| compound | symmetry | case | theory | remark | result | measured |
|---|---|---|---|---|---|---|
| HoGdOs | Pnma | - | PBE+U | - | formation energy -0.2 eV per atom | - |
| cubic TiSiO4 | F-43m | shear strain of +1.2% between the [110] and [001] directions | PW91 | - | calculated band gap 3.9 eV | - |
| HfSnSi2O8 | P2 | -1% biaxial strain in the (010) plane | PBE0@PBE | - | calculated band gap 5.9 eV | - |
| tetragonal CaPbRu2O6 | I-42m | with the lattice vectors of SrPbRu2O6 | GGA-PBEsol | - | magnetic moment 0.3 μB per atom | - |
| orthorhombic ZrGa2 | Fddd | with the lattice vectors of ZrSn2 | rSCAN | - | calculated band gap 0.0 eV | - |
| α-cristobalite SiO2 | P41212 | +2.4% biaxial strain in the (001) plane, other dimensions held | PBEsol+D3(BJ) | - | calculated band gap 5.4 eV | unstrained SiO2 (quartz, P3121): band gap = 9.0 eV (approximate) |
| rhombohedral AgAl3 | R-3m | - | GGA-PBEsol | doubtful | density of states within about 0.2 eV of the Fermi level 0.361 states/eV per atom | - |
| tetragonal SiPb | I-4m2 | - | PW91 | - | formation energy 0.6 eV per atom | - |